First-principles data

DFT-r2SCAN run on LaMg2Ir2 (I4/mmm) finished: bulk modulus = 95 GPa
r2SCAN+rVV10 run on PtMnS4 (#12) finished: elastic tensor component C11 = 37.7 GPa, elastic tensor component C12 = 30.3 GPa, elastic tensor component C13 = 31.2 GPa, elastic tensor component C22 = 165 GPa, elastic tensor component C23 = 29.4 GPa, elastic tensor component C33 = 122 GPa